monoclinic Sr2TaN3 (C2/c) by derived from HSE06, and from the Bethe-Salpeter equation (on r2SCAN's bands, from G0W0's gap), with any spin-orbit correction => optical gap (first bright exciton, SOC-corrected) 3.48 eV
hexagonal YGaO3 (P63cm) by r2SCAN meta-GGA => lattice thermal conductivity along the a axis at 300 K from the Boltzmann transport equation with r2SCAN 9.55 W/m-K, κph(300 K) parallel to b from the Peierls–Boltzmann equation at the r²SCAN level 9.55 W/m-K, c-axis phonon thermal conductivity κph at T = 300 K (Boltzmann transport equation, r²SCAN meta-GGA) 14.72 W/m-K, phonon MFP at 50% of cumulative κL at 300 K from the Boltzmann transport equation with r2SCAN 103.7 nm, average lattice thermal conductivity κL at 300 K without isotope scattering (Boltzmann transport equation, r2SCAN) 11.38 W/m-K, τ_4ph⁻¹/τ_tot⁻¹ for heat-carrying modes (r2SCAN-BTE, T = 300 K) 3.0 %
Mg4V2O9 (P-3c1) by HSE06 hybrid DFT => calculated electronic band gap 3.5 eV
Sc3GaS6 (R3) by AMSET without the carriers' screening of phonons (r2SCAN's bands fitted to HSE06's, with spin-orbit coupling) => Fröhlich scattering fraction for electrons in the impurity-free crystal at 600 K 97 %, AMSET peak σS² along the most favourable axis divided by σS² along the least favourable axis at equal n-type doping and 600 K 2.6, AMSET power factor at 600 K and optimal electron doping along the most favourable axis 11.9 μW/(cm K²), electrical conductivity σ calculated with AMSET for 10¹⁹ cm⁻³ electron doping at 600 K 7 S/cm, μe (n = 10¹⁹ cm⁻³, 600 K, AMSET) 5 cm²/Vs
cubic Gd3ScO6 (Ia-3) by HSE06 hybrid DFT => calculated min. direct gap 4.92 eV
tetragonal LaCuOTe (P4/nmm) by r2SCAN meta-GGA => mean atomic volume 20 A^3/atom
rhombohedral NaInSe2 (R-3m) by G0W0@r2SCAN, with spin-orbit coupling where it matters, at 300 K => G0W0 hole density-of-states effective mass 1.31 mₑ
monoclinic LaScGe2O7 (C2) by r2SCAN meta-GGA => shear elastic modulus 50 GPa, Young's modulus 131 GPa